Computed values

Q: What does r2SCAN+rVV10 give for NbTi2S2Se4 (space group P3m1)?
A: The density of states within about 0.2 eV of the Fermi level is 0.398 states/eV per atom.

Q: What does AM05 give for cubic CdZrCu4 (space group F-43m, #216)?
A: The density of states within about 0.2 eV of the Fermi level is 0.224 states/eV per atom.

Q: What does DFT-HSE06 give for CuIn5 (space group P4/mmm) (-3% biaxial strain in the (100) plane)?
A: The density of states within about 0.2 eV of the Fermi level is 0.380 states/eV per atom, the energy relative to the unstrained cell is 11.71 meV/atom and the mean in-plane stress, positive in tension is -1.935 GPa.

Q: What does DFT-PBEsol give for trigonal ordered Sc0.5Ga0.5N (space group P-3m1, #164) (on the lattice of InGaN2)?
A: The hole mass (harmonic mean over directions) is 0.546 m_e and the median energy of the optical transitions is 4.680 eV.

Q: What does vdW-DF-cx give for cubic double perovskite Sr2NiWO6?
A: The net magnetic moment is 0.20 μB/atom.

Task: estimate the SevenNet-0 (machine-learned potential) result for KNaTa2O6 (space group Amm2) (-1.5% biaxial strain in the (100) plane).
Answer: energy relative to the unstrained cell 8.579 meV/atom and mean in-plane stress, positive in tension -7.412 GPa

Q: What does HISS give for orthorhombic Zr3Ti3Ta2N2 (space group Fmmm, #69)?
A: The calculated band gap is 0.00 eV.

Q: What does DFT-PBEsol give for tetragonal Sr2Pd3ZnGa4 (space group P-4m2, #115)?
A: The density of states within about 0.2 eV of the Fermi level is 0.533 states/eV per atom, the shear modulus (Hill average) is 19.84 GPa, the Young's modulus (Hill average) is 55.11 GPa, the elastic constant C11 is 119.9 GPa, the elastic constant C12 is 45.98 GPa and the elastic constant C13 is 77.73 GPa.

Q: What does DFT-HSE06 give for HfAlCN (space group P3m1)?
A: The calculated smallest direct gap is 0.907 eV.

Task: estimate the DFT-r2SCAN result for trigonal Sr2ScFe3O9 (space group P-3m1, #164) (on the lattice of Sr2LaFe3O9).
Answer: density of states within about 0.4 eV of the Fermi level 0.227 states/eV per atom, spin polarisation near the Fermi level -11.98 % and largest spin moment on one atom 3.600 μB

Q: What does DFT-r2SCAN give for Al4B3P3As4 (space group R3m) (+0.75% uniaxial strain along [0001])?
A: The lattice constant a is 3.668 Å, the lattice constant c is 65.11 Å, the density is 3.501 g/cm³, the mean distance to the nearest neighbour is 2.200 Å, the shortest distance from P to its first shell of neighbours is 2.203 Å and the longest distance from P to its first shell of neighbours is 2.381 Å.

Task: estimate the r2SCAN+D3(BJ) result for monoclinic C12H16CdN2O8 (space group C2/m, #12) (at 3 GPa) (remark: doubtful).
Answer: hole mass (harmonic mean over directions) 2.846 m_e